Compound  Symmetry  Functional  Bulk modulus [GPa]
Cd4BeS5  I-4m2  PBEsol  66
TiPd4  I4/m, #87  MACE-MPA-0 (machine-learned potential)  162
CsRbK2ZnP2  R3m, #160  PBEsol  17
SnPbSi2O8  Cmm2, #35  PET-OMAD-S (machine-learned potential)  206
Nb3Ru4Ag  I4/mmm  PBEsol  246
AlB3P3As  Pm, #6  LDA  134
Ga6N2SbAs3  P1  r2SCAN  86
LiPtGa2  Fm-3m  PET-OMAD-S (machine-learned potential)  111
Cu6SnWSe7S  R3m, #160  PET-MAD-S 1.6 (machine-learned potential)  53
ZrMoN  P4/nmm, #129  PET-MAD-S 1.6 (machine-learned potential)  233
NiPbO3  R-3, #148  HSEsol  30
Cu3ZnO4  P-43m, #215  MACE-MPA-0 (machine-learned potential)  126